We ran HSE06 on the (100) facet of AlGaIn2Te4 (C2) (17.6 Å thick film) and found that its calculated direct band gap is 1.403 eV.
When ZnRuZr2 (P4/mmm) is calculated with HSE06 (remark: doubtful: it includes the strain energy of another functional's geometry), the E_form is -0.55 eV per atom.
When Co5GeSi4 (P4/m) is calculated with BLYP (remark: doubtful: it includes the strain energy of another functional's geometry), the E_form is 0.05 eV per atom.
When Ga4Co3 (C2/m) is calculated with MACE-MPA-0 (machine-learned potential), the atomic volume is 13.2 Å^3/atom.